Computed values

| Formula | Symmetry | Case | Theory | Remark | Result |
|---|---|---|---|---|---|
| HfIrCoAl | F-43m | - | PET-OMat-S (machine-learned potential) | without LO-TO splitting | highest optical phonon frequency at Γ 271 cm^-1 |
| KYIn₂I₂Cl₄ | P1, No. 1 | - | DFT-HSE06 | - | mean atomic volume 38.9 Å³ per atom |
| Ge₃SnO₆ | R-3, No. 148 | - | AM05 | doubtful: it includes the strain energy of another functional's geometry | ΔE_f -1.20 eV atom⁻¹ |
| Cd₃MgSTe₃ | R3m, No. 160 | - | DFT-PBEsol | - | wavenumber of the lowest-lying optical phonon at the Brillouin zone centre (negative if imaginary) 22.45 cm^-1; mean κ_lat (T = 300 K) 3.352 W/m-K; in-plane (⊥ c) lattice thermal conductivity at room temperature 3.627 W/m-K; average lattice thermal conductivity of the isotopically pure crystal at room temperature 3.403 W/m-K |
| Nb-W-Mo compound NbWMo₄ | Cmmm, No. 65 | - | WC+SOC | - | average DOS within approximately ±0.2 eV of the Fermi level 0.515 states/eV per atom |
| AlNbO4 | Cmmm | - | RPA@r2SCAN | - | ΔE relative to I-4m2 -28.38 meV per atom |
| Ta-Nb-Mo-Al compound TaNb₂Mo₃Al₂ | C2, No. 5 | - | DFT-r2SCAN | - | ΔE_f -0.26 eV atom⁻¹ |
| calcium magnesium selenide CaMg₅Se₆ | C2/m, No. 12 | - | DFT-PBEsol | - | B_0 62 GPa |
| Nb-Ru compound NbRu₃ | Pmm2, No. 25 | - | MS0 | - | average DOS within approximately ±0.2 eV of the Fermi level 0.972 states/eV per atom; average Fermi velocity 3.845 10⁵ m/s |
| scandium aluminum fluoride Sc₂AlF₉ | P-3m1, No. 164 | (0001) plane strained biaxially by -0.8% | DFT (LDA) | - | mean atomic volume 14.1 Å³ per atom |
| barium strontium oxide Ba₂SrO₃ | Cmcm, No. 63 | under 1.5 GPa pressure | DFT-r2SCAN | - | mean atomic volume 19.0 Å³ per atom |
| Ir-Cu-Pt compound Ir₂CuPt | Fm-3m, No. 225 | - | PET-OMat-S (machine-learned potential) | - | wavenumber of the lowest-lying optical phonon at the Brillouin zone centre (negative if imaginary) 85.08 cm^-1 |
| niobium nickel aluminum germanide Nb₂Ni₄Al₃Ge₃ | I4/mmm, No. 139 | - | DFT-PBEsol | - | B_0 165 GPa |
| GeTiO3 | R-3 | - | DFT-r2SCAN | - | mean atomic volume 14.5 Å³ per atom |
| WB | P21/m | - | r2SCAN+rVV10 | - | average DOS within approximately ±0.4 eV of the Fermi level 0.362 states/eV per atom |
| SrLa2TiO6 | R-3 | on the lattice of CaLa2TiO6 | DFT-r2SCAN | - | computed band gap 3.78 eV |